Computed values

Formula & Symmetry & Case & Functional & Remark & Result \\
\hline
thermal ALD of NiSi on Ni/Si-terminated NiSi(111) from Ni(dmap)2, then SiH3N(CH3)2 & - & doses: 10 Pa for 2 s then 100 Pa for 10 s, with 5 s purges, dmap: 1-dimethylamino-2-propoxide & a mean-field microkinetic model on optB88-vdW//rev-vdW-DF2 (worse than guessing on published processes) & this model missed its lab check; the precursor already loosens a ligand as it lands; the model has no sink for the precursor's carbon, so any that stays limits growth; saturation is unsure, as dense layers rebuild the surface; no growth of NiSi, with solid C favoured; that may be false, as this functional puts deposition too far uphill; not yet steady & net Ni GPC at 200 °C 0.016 atoms/nm²; net Si GPC at 200 °C 0.032 atoms/nm² \\
EI fragmentation Ta(OH)2 + e⁻ → [OH]⁺ + Ta(OH) + 2e⁻ (gas phase) & - & - & r2SCAN-D4//ωB97X-D3(BJ) & not checked against measurements; a ground state's spin is unsure & thermodynamic threshold energy at 0 K 19.05 eV \\
non-crystalline In-Ga oxide of metal composition In:Ga = 1:2 & - & H atom (neighbours In at 1.97 Å (which has 5 O), In at 2.00 Å (4 O); nearest O at 2.50 and 2.54 Å) at an O vacancy holding two H (charge 0; as two H on metals; the missing O was bonded to 1 In and 2 Ga; nearest metals Ga at 1.9 Å, In at 2.4 Å, In at 3.1 Å, Ga at 3.3 Å and Ga at 3.4 Å) & HSE06 on r2SCAN geometries & such values missed their lab check, which had only other elements; a learned potential made the glass; includes a lasting rearrangement of the glass; the sign means little, as η is near 1 & ²H quadrupole coupling C_Q (eQV_zz/h) -0.029 MHz; η (EFG) 0.95 \\
surface reaction RuH(PF3)2_ads → RuH(PF3)_ads + PF3_ads on RuAl(100), Al termination & - & - & harmonic transition-state theory on rev-vdW-DF2 & this method missed its lab check on barriers; an adsorbate has partly split; only an estimate, as no saddle converged & log10 of the reverse rate coefficient in s⁻¹ per surface site at 300 °C, for unit coverages of the reacting species -2.0 \\
amorphous SiO2 with 4.1 OH per nm² & - & band of the O-H stretch of hydrogen-bonded OH bonded to Si (the 2nd highest in wavenumber of 3 such; one mode per cell) at the reacting site before the step O-H* + HfCl4 → O-HfCl3* + HCl, 1.5 nm² cell & r2SCAN+rVV10 & not checked against measurements; one small patch, and a learned potential made the glass & out-of-plane IR intensity per cell 0.2 km/mol \\
D022 NbNi3 & - & after r2SCAN structural relaxation & LAK + Boltzmann transport with a constant mean free path & not checked against measurements & relative resistivity change in a transverse magnetic field (orbital effect, averaged over three axes, B times mean free path of 100 T nm) 0.18 %; relative resistivity change in a transverse magnetic field (orbital effect, averaged over three axes, B times mean free path of 1000 T nm) 13 %; orbital LMR at B × MFP = 100 T nm (mean of three axes) 0.16 %; orbital LMR at B × MFP = 1000 T nm (mean of three axes) 11 % \\
one Zn adatom on freestanding monolayer h-BN with a ring vacancy of six atoms & - & relaxed adsorbed position, 66 atoms per periodic cell of the sheet & HSE06+rVV10 on r2SCAN+rVV10 geometries & - & highest occupied level relative to vacuum on the atom side -5.09 eV; lowest unoccupied level relative to vacuum on the atom side -3.07 eV \\
reaction Ti(cyclo[CCHCHCHCH])* → Ti* + cyclo[CCHCHCHCH]* on Si-terminated TiSi(210) (axes b < c < a) & - & - & optB88-vdW//rev-vdW-DF2 & this method puts whole depositions too far uphill & energy change of the surface reaction, each species adsorbed on its own 1.22 eV \\
InGaZnO4 (R3m) with [Ge_In] = 7.7×10²⁰ cm⁻³ (6.25% of all In sites) & - & crystal with separate Ga and Zn layers, neutral dopants in a periodic supercell, undoped r2SCAN lattice parameters, without SOC & LAK on r2SCAN geometries & not checked against measurements & rigid-band E_F − E_CBM of the pure host at equal electron concentration 0.971 eV; density of states at E_F with the host bands unperturbed and E_F shifted to give the same electron concentration 1.5e+21 per eV per cm³ \\
glassy Al2O3 & - & reaction Al-O + HBr → Al-Br + H-O of one molecule with one Al-O bond, scission of a representative 1.74 Å bond, with 4 O around the attacked aluminum and 3 Al around the leaving oxygen, whose other bonds lie 114° and 116° from it & r2SCAN on r2SCAN+rVV10 geometries & not checked against measurements; a learned potential made the glass; other bonds change too; the search is unsure in glasses with a metal & pre-reaction complex (PRC) formation energy from the free gas molecule and the empty glass host 2.07 eV \\
OH-terminated amorphous HfO2 (6.7 OH nm⁻²) & - & reaction [C2H5S]* + Hf(NMe2)4 → NMe2* + [C2H5S]Hf(NMe2)3 (Hf(NMe2)4 = tetrakis(dimethylamido)hafnium) at a full inhibitor layer of ethanethiol (bound by EtSH + OH* → C2H5S* + H2O; 3.3 per nm²), 1.19 nm² supercell, gas pressure 10 Pa & transition-state theory on optB88-vdW//r2SCAN+rVV10 & not checked against measurements; from a constrained structure, not a true saddle; in the adsorbed product the ligand only bridges to the surface; one patch of a glass that a learned potential made; the products lie above the transition state; with estimated vibrations & log10 of the net rate per site in s⁻¹ at 150 °C, ignoring competing reactions -6.2; log10 of the net rate per site in s⁻¹ at 250 °C, ignoring competing reactions -6.5; log10 of the net rate per site in s⁻¹ at 350 °C, ignoring competing reactions -6.7 \\
amorphous In-Ga-Zn-O (In:Ga:Zn = 4:1:1) & - & Ga atom (bonded to 4 O at 1.87 to 1.98 Å), non-defective cell, melt-quench realization 1 & LAK on r2SCAN geometries & such values missed their lab check; a learned potential made the glass & ⁷¹Ga quadrupole coupling constant (C_Q) -27.5 MHz \\
reaction Ru(chd)(CO)2* → Ru(chd)(CO)* + CO* on Ru(0001) & - & chd: 1,3-cyclohexadiene & RPBE//rev-vdW-DF2 & this method puts whole depositions too far uphill & energy change of the surface reaction, each species adsorbed on its own 0.28 eV \\
GaAl7N8 & Cm & nickel interstitial, ordered alloy, chemical potentials referenced to the elemental phases & HSE & a lower state may be missing; a hybrid suits this metal reservoir poorly; not checked against measurements & formation energy for E_F in the middle of the band gap 4.47 eV; thermodynamically stable charge state at E_F = E_VBM + E_g/2 1 e; E_form at the VBM (q = +2) 0.03 eV; E_form at the VBM (q = +1) 1.85 eV; E_form at the VBM (q = 0) 4.75 eV; E_form at the VBM (q = -2) 14.88 eV \\
the reaction MoCl2* → MoCl* + Cl* on Si-terminated tetragonal MoSi2(112) & - & - & harmonic transition-state theory on RPBE//rev-vdW-DF2 & - & base-10 logarithm of the forward reaction rate constant in s⁻¹ at 200 °C 5.4; base-10 logarithm of the forward reaction rate constant in s⁻¹ at 300 °C 6.7; base-10 logarithm of the forward reaction rate constant in s⁻¹ at 400 °C 7.6; log10 of the reverse rate coefficient in s⁻¹ per surface site at 300 °C, for unit coverages of the reacting species 2.7 \\
F on O's site in amorphous Ga2O3 & - & at an O site originally bonded to Ga at 1.83 Å, Ga at 1.93 Å, Ga at 1.95 Å & HISS & a learned potential made the glass; not checked against measurements; one site in one model & (+1/−1) charge transition level below the CBM 0.01 eV \\
amorphous In-Ga-Zn-O (In:Ga:Zn = 2:1:1) & - & O atom (bonded to 2 In and 1 Zn; 3.31 Å from the defect) at an O vacancy holding two H (charge 0; as two H on metals; the missing O was bonded to 1 In, 1 Ga and 2 Zn; nearest metals In at 1.9 Å, Ga at 2.0 Å, Zn at 2.1 Å, Zn at 2.2 Å and Zn at 3.6 Å) & r²SCAN & such values missed their lab check; a learned potential made the glass & ¹⁷O quadrupole coupling constant (C_Q) 4.44 MHz; η (EFG) 0.14 \\
solid Ag2(thd)2(PEt3)2 & - & crystalline molecular solid, P-1 symmetry, primitive-cell Z = 2 & rev-vdW-DF2 & - & intermolecular d_min(Ag···C) 3.59 Å \\
barium-doped TiO2 anatase with interstitial hydrogen (1 Ba in place of Ti and 2 H_int in 16 formula units) & - & most favorable arrangement found, C2 symmetry, no external stress, a ≤ b in the ideal anatase frame & PBEsol on r2SCAN+rVV10 geometries & not checked against measurements & average titanium Born charge along a 6.18 e; average Born effective charge of Ti along the b axis 6.18 e; average c-axis Born charge of titanium 5.50 e; average barium Born charge along a 2.78 e; average Born effective charge of Ba along the b axis 2.78 e; average c-axis Born charge of barium 3.16 e \\
gaseous [Mo(OH)5]2 & - & - & PBE0-D3(BJ) & a ground state's spin is unsure & shortest centre–ligand Mo–O bond length 1.848 Å; longest Mo–O coordination distance at the Mo center 2.199 Å; q(Mo) of the central atom, IAO 1.83 e; QTAIM charge on the central Mo 2.67 e; distance between the two central atoms 3.438 Å \\
amorphous In-Ga-Zn oxide (In:Ga:Zn = 3:1:2) & - & O atom (bonded to 4 In; to 4 In and 1 Zn without the defect; 3.76 Å from the defect) at an O vacancy (charge +2; the missing O was bonded to 3 In and 1 Ga; nearest metals Ga at 2.2 Å, In at 2.3 Å, In at 2.4 Å, In at 2.5 Å and Zn at 3.2 Å) & HSE06 on r2SCAN geometries & such values missed their lab check; a learned potential made the glass & ¹⁷O quadrupole coupling constant (C_Q) 1.63 MHz \\
CH4* on W(110) & - & - & optB88-vdW//rev-vdW-DF2 & the same calculation in rev-vdW-DF2 missed its lab check & energy of adsorption (negative = exothermic) -0.15 eV \\
gaseous IrOI & - & name: iodooxoiridium & ωB97X-D3(BJ) & a ground state's spin is unsure & q_Hirshfeld(Ir) 0.21 e; q_Hirshfeld(O) -0.18 e; q_Hirshfeld(I) -0.03 e \\
gaseous InMeCl2 & - & - & PBE0-D3(BJ) & - & magnitude of the dipole moment 3.70 D; HOMO level -8.54 eV; calculated HOMO-LUMO separation 6.80 eV; zero-point energy (ZPE) 99.1 kJ/mol; S°(298 K) 354 J/(mol K); harmonic frequency of the strongest IR band 365 1/cm \\